{"formula": "interstitial hydrogen in amorphous indium gallium zinc oxide (In:Ga:Zn = 1:1:2)", "case": "162-atom supercell, sample 3, EF at the CBM, referenced to ½H2", "xc": "DD-PBE0", "remark": "a learned potential made the glass; the activation energy is too high, to judge by measurements", "E_f + Em (lowest formation energy, long-range migration barrier), q = +1 [eV]": 0.57}
{"formula": "V_O in low-density a-InGaZnO4 (5.53 g/cm³)", "case": "168-atom supercell, sample 1, EF at the CBM, referenced to ½O2", "xc": "r²SCAN", "remark": "a learned potential made the glass; not checked against measurements", "E_f + Em (lowest formation energy, long-range migration barrier), q = +2 [eV]": 3.69}